First-principles data

Formula & Space group & System & Method & Pairing energy for (Ta_Hf–Zr_Hf)⁺¹ from Ta_Hf⁺¹ + Zr_Hf⁰ (energy cost of separating the pair) [eV] & Pairing energy for (Ta_Hf–Zr_Hf)⁰ from Ta_Hf⁰ + Zr_Hf⁰ (energy cost of separating the pair) [eV] & Pairing energy for (Ta_Hf–Zr_Hf)⁻¹ from Ta_Hf⁻¹ + Zr_Hf⁰ (energy cost of separating the pair) [eV] \\
\hline
orthorhombic HfO₂ (hafnium oxide) & No. 29 & Ta_Hf–Zr_Hf & HSE06 & 0.01 & 0.01 & 0.02 \\